Compound  Symmetry  Functional  Bulk modulus B_0 [GPa]
CsHf2N3  P63/mmc  r2SCAN  140